compound	space group	case	functional	remark	result
GaAu6Ag2Sb	C2, monoclinic	-	PBEsol	-	density of states within about 0.2 eV of the Fermi energy 0.287 states/eV per atom
Ni3Ti5	P4/mmm, tetragonal	-2.4% equibiaxial strain in (001)	r2SCAN	-	density of states within about 0.2 eV of the Fermi energy 0.996 states/eV per atom; energy difference ΔE with respect to the unstrained lattice 8.626 meV per atom; mean in-plane stress σ_∥ (positive = tensile) -3.426 GPa
VNiGe	P-62m	-	r2SCAN	-	density of states within about 0.2 eV of the Fermi energy 0.508 states/eV per atom; spin polarization around the Fermi energy -0.77 %; highest spin moment of any atom 1.536 μB; energy difference ΔE with respect to the Pnma phase -35.00 meV per atom
Cu2InSn	Pmmn	started as Pmmn	PBEsol	-	density of states within about 0.2 eV of the Fermi energy 0.341 states/eV per atom; VRH shear modulus G 34.22 GPa; VRH Young's modulus 91.28 GPa; Hill-averaged Poisson ratio 0.334; polycrystalline P-wave velocity 4.078 km/s; S-wave velocity of the polycrystalline material 2.037 km/s
ScBi2Sb	Cmc21	-	BEEF-vdW	-	density of states within about 0.2 eV of the Fermi energy 0.553 states/eV per atom
NbZrHfSe6	P3m1, trigonal	-	PBEsol	-	density of states within about 0.2 eV of the Fermi energy 0.880 states/eV per atom
φ-In2Ag	I4/mcm, tetragonal	-	HSE12s	-	density of states within about 0.2 eV of the Fermi energy 0.330 states/eV per atom
Pt3RhLa2Ge4	P-4m2, tetragonal	-	BEEF-vdW	doubtful	density of states within about 0.2 eV of the Fermi energy 0.614 states/eV per atom
AgAuHf	I4mm, tetragonal	-	HSE06	-	density of states within about 0.2 eV of the Fermi energy 0.344 states/eV per atom; mean Fermi speed 2.388 10⁵ m/s; single-crystal elastic constant C11 155.4 GPa; single-crystal elastic constant C12 162.8 GPa; single-crystal elastic constant C13 104.2 GPa; single-crystal elastic constant C33 249.7 GPa
Ni2Rh7	P-31m, trigonal	-	HSE06	-	density of states within about 0.2 eV of the Fermi energy 0.658 states/eV per atom; spin polarization around the Fermi energy 3.89 %; highest spin moment of any atom 1.367 μB
Cr3W2N5	P-6m2, hexagonal	-	r2SCAN	-	density of states within about 0.2 eV of the Fermi energy 0.813 states/eV per atom
Al4CuCo3	P4/mmm, tetragonal	uniaxially strained by +1.2% along [100]	AM05	-	density of states within about 0.2 eV of the Fermi energy 0.415 states/eV per atom